r2SCAN run on In2O6RbSb [No. 148] finished: volume = 18 Å3/atom
r2SCAN+U run on NaO6SiV2 [No. 5] finished: maximum on-site magnetic moment = 1.54 μ_B, saturation magnetisation μ_0M_s = 0.31 T, energy gain of the FM state over the most stable alternative spin configuration = 14 meV per magnetic atom
r2SCAN+U run on Ba2FeO6Os [No. 12] finished: enthalpy of formation = -2.2 eV/atom
r2SCAN+rVV10 run on NbTeCl3 [P-1] finished: enthalpy of formation = -1.3 eV/atom